First-principles data

optB88-vdW//rev-vdW-DF2 predicts that the reaction SiH3N(CH3)2* → N(CH3)2* + SiH3* on Si-terminated IrSi(011) (axes b < a < c) precovered with 5.1 F per nm² (surface cell area 1.57 nm²) (remark: the same calculation in rev-vdW-DF2 missed its lab check on clean surfaces' barriers; the surface itself rearranges; any barrier to entering the layer is left out; only an estimate, as no saddle converged) has a TS energy vs. gas-phase reactant of -0.30 eV.
r2SCAN on HSE06 geometries gives an O monovacancy next to Ta replacing Zr in m-zirconia (charge 0, spin 1/2, on the O site with 4 Zr at a mean 2.21 Å, about C1 symmetry, nucleus: Zr with 6 O at 2.04 to 2.31 Å, 3.32 Å from the atom with the most spin) (remark: hardly checked against measurements for such a metal; the isotropic part is numerically unsure by about 3 MHz; the isotropic part lacks core polarization; in a test radical the isotropic part was over 25% off the all-electron value) an isotropic hyperfine parameter a for zirconium-91 of 8.73 MHz.
RPBE//rev-vdW-DF2 gives CH3CH2I* → CH3CHI* + H* on Ir(111) precovered with 7.8 CO/nm² (surface cell area 1.03 nm²) (remark: the layer rearranges into a higher form than its reference, and a lower one may exist; the barrier may be too high, as the path starts above the reactants' lowest state; the reactant is unbound in this method, so this means little) an E_a from the adsorbed reactant of 2.16 eV.
r2SCAN molecular dynamics gives the recoil ejection of O from the surface of rearranged form of fluorinated β-Ga2O3(010), with terminal F and bridging F (single trajectory, O bonded to 4 Ga atoms of the slab and 3.01 Å lower than the highest atom, given 11.9 eV of kinetic energy along the outward normal, 1.37 nm² supercell, T = 0 K) an E_⊥(O) at t = 62.15 fs of 1.07 eV, an E_⊥(O) at t = 74.59 fs of 1.00 eV and an E_⊥(O) at t = 89.99 fs of 0.94 eV.
HISS gives O replacing C next to N replacing C in 4H-silicon carbide in P63mc, no. 186 (one C(h) and one C(k) site, total magnetic moment 0 μB in charge state +1 and 1 μB in charge state 0, metastable configuration for charge +1) (remark: one charge is never the lowest (negative U); one vibration describes it poorly; from an extrapolated curve; such values missed their lab check) a mean number of phonons emitted (Huang–Rhys factor) on relaxing in charge state 0 from the charge +1 geometry of 27.
HISS gives Co replacing Mg in magnesium oxide (MgO) in Fm-3m, no. 225 (μ_tot(q = +1) = 2 μB, μ_tot(q = 0) = 3 μB, q = +1 in a metastable atomic configuration) (remark: a lower electronic state was found; from an extrapolated curve; such barriers missed their lab check, and real ones can be far lower) a classical hole-capture energy barrier from the crossing of the configuration-coordinate curves, initial charge 0 of 0.01 eV.
r2SCAN + T-matrix and Boltzmann transport gives a substitutional Ta impurity in diamond-cubic germanium in Fd-3m, no. 227 (charge state +1, Ta relaxed off-center, resembling an interstitial–vacancy pair, free-carrier scattering neglected) (remark: this method missed its lab check on dopants that give free carriers) a defect concentration at which κ_latt(300 K) is 10% below its defect-free value of 5e+18 per cm³ and a defect concentration at which κ_latt(300 K) is 50% below its defect-free value of 7.6e+19 per cm³.
r2SCAN+rVV10 predicts that the ligand transfer F* + Al(CH3)3 → CH3* + AlF(CH3)2, which hands CH3 to a top Zr atom (originally bonded to 6 F; already with 1 CH3 in place of as many F) on (100) face of β-ZrF4 (1.54 nm² surface cell) (remark: this method missed its lab check on barriers; a lower path may exist) has an E_a from the adsorbed state of 0.53 eV, an apparent activation barrier relative to the separated reactants of -0.63 eV and a transition-state energy relative to the adsorbed products of 0.13 eV.